crystal, space group, theory, result
Hg6Si2O7, C2/m, "r2SCAN, averaged at 300 K", mean hole mass 0.89 mₑ
orthorhombic BiBrI2, "Imm2, #44", "r2SCAN, averaged at 300 K", mean hole mass 1.58 mₑ
tetragonal AlAsO4, "I41md, #109", "a calculation of effective masses (r2SCAN on HSE06's structure, without spin-orbit coupling)", mean hole mass 1.44 mₑ; density-of-states mass of the electrons 0.36 mₑ; electron mass in the lightest direction 0.33 mₑ; electron mass in the heaviest direction 0.38 mₑ; electrons' distance to the next band at their edge 2.96 eV; density-of-states mass of the holes 1.43 mₑ
hexagonal ordered K0.5Na0.5Te, "P63/mmc, #194", "r2SCAN+rVV10, averaged at 300 K", mean hole mass 1.07 mₑ
Sn2SeS, P21/m, "r2SCAN, averaged at 300 K", mean hole mass 0.31 mₑ
tetragonal OsPtSb2Zr2, "P-4m2, #115", "r2SCAN+rVV10, averaged at 300 K", mean hole mass 0.52 mₑ
monoclinic AsIS, "P21/c, #14", "r2SCAN+rVV10, averaged at 300 K", mean hole mass 1.80 mₑ
cubic H6InRb2Rh, "Fm-3m, #225", "a calculation of effective masses (r2SCAN on HSE06's structure, without spin-orbit coupling)", mean hole mass 0.18 mₑ; density-of-states mass of the electrons 5.33 mₑ; electron mass in the lightest direction 0.36 mₑ; electron mass in the heaviest direction 0.36 mₑ; electrons' distance to the next band at their edge 0.80 eV; density-of-states mass of the holes 0.53 mₑ
rhombohedral AgO3Ta, "R-3c, #167", "r2SCAN, averaged at 300 K", mean hole mass 2.67 mₑ
orthorhombic BGa2InO6, "Pnma, #62", "r2SCAN, averaged at 300 K", mean hole mass 4.88 mₑ
trigonal Br2Pb3Sb2Se5, "P-3m1, #164", "a calculation of effective masses (r2SCAN on HSE06+D3's structure, without spin-orbit coupling)", mean hole mass 0.74 mₑ; density-of-states mass of the electrons 0.37 mₑ; electron mass in the lightest direction 0.15 mₑ; electron mass in the heaviest direction 38.15 mₑ; electrons' distance to the next band at their edge 0.69 eV; density-of-states mass of the holes 2.13 mₑ
monoclinic AlCaO5Ta, "C2/c, #15", "a calculation of effective masses (r2SCAN on HSE06's structure, without spin-orbit coupling)", mean hole mass 3.01 mₑ; density-of-states mass of the electrons 1.95 mₑ; electron mass in the lightest direction 0.56 mₑ; electron mass in the heaviest direction 3.53 mₑ; electrons' distance to the next band at their edge 0.23 eV; density-of-states mass of the holes 5.03 mₑ